Calculated properties

| Formula | Case | Theory | Remark | Result |
|---|---|---|---|---|
| amorphous oxide with a metal composition of In:Ga:Zn = 2:1:1 | O atom (bonded to 1 In, 1 Ga and 1 Zn; 2.07 Å from the defect) at interstitial H (charge +1; as a hydroxyl; nearest metals In at 2.6 Å, In at 2.8 Å, Ga at 2.8 Å, In at 2.9 Å and Ga at 3.1 Å) | LAK on r2SCAN geometries | such values missed their lab check; a learned potential made the glass | ¹⁷O QCC (C_Q) 2.99 MHz |
| low-density amorphous InGaZnO4 (4.75 g/cm³) | O atom (bonded to 2 In and 1 Ga; 3.03 Å from the defect) at an O vacancy (charge +2; the missing O was bonded to 3 In; nearest metals In at 2.3 Å, In at 2.5 Å, In at 2.7 Å, Ga at 3.2 Å and Ga at 3.6 Å) | HSE06 on r2SCAN geometries | such values missed their lab check; a learned potential made the glass | ¹⁷O QCC (C_Q) 6.19 MHz |
| am-Ga2O3 | O atom (bonded to 3 Ga; 3.24 Å from the defect) at interstitial H (charge -1; as H on metal; nearest metals Ga at 1.6 Å, Ga at 2.3 Å, Ga at 2.6 Å, Ga at 2.7 Å and Ga at 3.1 Å) | LAK on r2SCAN geometries | such values missed their lab check; a learned potential made the glass; usually not the lowest form at this charge; includes a lasting rearrangement of the glass | ¹⁷O QCC (C_Q) 6.10 MHz |
| amorphous oxide with a metal composition of In:Ga:Zn = 3:1:2 | O atom (bonded to 3 In and 1 Zn at 1.94 to 2.34 Å), melt-quench model no. 7, without defects | r2SCAN | such values missed their lab check; a learned potential made the glass | ¹⁷O QCC (C_Q) -1.80 MHz; asymmetry parameter of the nuclear quadrupole interaction 0.45 |
| amorphous oxide with a metal composition of In:Ga:Zn = 1:1:2 | O atom (bonded to 1 In and 2 Zn at 1.83 to 2.04 Å), melt-quench model no. 4, without defects | HSE06 on r2SCAN geometries | such values missed their lab check; a learned potential made the glass | ¹⁷O QCC (C_Q) 3.04 MHz |
| amorphous oxide with a metal composition of In:Ga:Zn = 1:1:4 | O atom (bonded to 2 Ga and 1 Zn; 3.23 Å from the defect) at an O vacancy (charge +2; the missing O was bonded to 1 Ga and 3 Zn; nearest metals Zn at 2.2 Å, Zn at 2.4 Å, Ga at 2.4 Å, Zn at 2.6 Å and Ga at 3.1 Å) | LAK on r2SCAN geometries | such values missed their lab check; a learned potential made the glass | ¹⁷O QCC (C_Q) 3.78 MHz |
| amorphous oxide with a metal composition of In:Ga:Zn = 4:1:1 | O atom (bonded to 4 In; 2.81 Å from the defect) at interstitial H (charge -1; as a hydroxyl; nearest metals In at 2.4 Å, In at 2.4 Å, In at 2.5 Å, In at 2.9 Å and Ga at 3.0 Å) | HSE06 on r2SCAN geometries | such values missed their lab check; a learned potential made the glass; metals trap two of the electrons, and in HSE06 such forms are almost never as stable as charge +1; includes a lasting rearrangement of the glass | ¹⁷O QCC (C_Q) -2.39 MHz |
| amorphous In-Ga-Zn oxide (In:Ga:Zn = 1:2:1) | O atom (bonded to 1 In, 1 Ga and 2 Zn at 1.96 to 2.17 Å), defect-free, quenched sample 1 | HSE06 on r2SCAN geometries | such values missed their lab check; a learned potential made the glass | ¹⁷O QCC (C_Q) 3.76 MHz |
| amorphous oxide with a metal composition of In:Ga:Zn = 2:2:1 | O atom (of a hydroxyl; neighbours In at 2.22 Å (which has 5 O), In at 2.28 Å (6 O), In at 2.42 Å (5 O); H at 0.973 Å; 0.97 Å from the defect) at interstitial H (charge +1; as a hydroxyl; nearest metals In at 2.6 Å, In at 2.8 Å, In at 2.9 Å, In at 3.0 Å and Ga at 3.1 Å) | LAK on r2SCAN geometries | such values missed their lab check; a learned potential made the glass | ¹⁷O QCC (C_Q) -5.95 MHz; asymmetry parameter of the nuclear quadrupole interaction 0.46 |
| amorphous oxide with a metal composition of In:Ga:Zn = 1:3:2 | O atom (bonded to 3 Ga; 3.59 Å from the defect) at an O vacancy holding two H (charge 0; as two H on metals; the missing O was bonded to 1 In, 1 Ga and 2 Zn; nearest metals Zn at 1.7 Å, Ga at 1.9 Å, Zn at 2.3 Å, In at 2.4 Å and Zn at 3.5 Å) | r2SCAN | such values missed their lab check; a learned potential made the glass | ¹⁷O QCC (C_Q) 5.39 MHz; asymmetry parameter of the nuclear quadrupole interaction 0.32 |
| amorphous oxide with a metal composition of In:Ga:Zn = 10:1:1 | O atom (bonded to 4 In at 2.12 to 2.34 Å), melt-quench model no. 4, without defects | LAK on r2SCAN geometries | such values missed their lab check; a learned potential made the glass | ¹⁷O QCC (C_Q) 2.33 MHz |
| amorphous InGaO_x (In/Ga = 3/1) | O atom (bonded to 4 In; 3.44 Å from the defect) at an O vacancy (charge +2; the missing O was bonded to 3 In; nearest metals In at 2.3 Å, In at 2.5 Å, In at 2.6 Å, In at 2.6 Å and Ga at 3.5 Å) | r2SCAN | such values missed their lab check; a learned potential made the glass | ¹⁷O QCC (C_Q) 1.96 MHz; asymmetry parameter of the nuclear quadrupole interaction 0.83 |
| amorphous In-Ga-Zn oxide (In:Ga:Zn = 3:1:1) | O atom (bonded to 2 In and 2 Zn; 3.89 Å from the defect) at an O vacancy (charge +2; the missing O was bonded to 3 In; nearest metals In at 2.1 Å, In at 2.2 Å, In at 2.3 Å, In at 3.2 Å and In at 3.3 Å) | r2SCAN | such values missed their lab check; a learned potential made the glass | ¹⁷O QCC (C_Q) 2.74 MHz; asymmetry parameter of the nuclear quadrupole interaction 0.29 |
| amorphous In-Ga-Zn oxide (In:Ga:Zn = 2:1:2) | O atom (bonded to 2 In and 2 Zn at 1.96 to 2.17 Å), defect-free, quenched sample 1 | r2SCAN with semicore states | such values missed their lab check; a learned potential made the glass | ¹⁷O QCC (C_Q) 1.90 MHz |
| amorphous oxide with a metal composition of In:Ga:Zn = 5:1:3 | O atom (bonded to 2 In and 2 Zn; 3.86 Å from the defect) at interstitial H (charge +1; as a hydroxyl; nearest metals Zn at 2.4 Å, In at 2.5 Å, In at 2.8 Å, In at 3.0 Å and In at 3.1 Å) | LAK on r2SCAN geometries | such values missed their lab check; a learned potential made the glass | ¹⁷O QCC (C_Q) -1.24 MHz |
| amorphous InGaO_x (In/Ga = 1/1) | O atom (bonded to 1 In and 2 Ga; 3.11 Å from the defect) at interstitial H (charge -1; as H on metal; nearest metals In at 1.9 Å, In at 2.3 Å, In at 2.7 Å, In at 3.2 Å and Ga at 3.4 Å) | LAK on r2SCAN geometries | such values missed their lab check; a learned potential made the glass; usually not the lowest form at this charge | ¹⁷O QCC (C_Q) 6.00 MHz |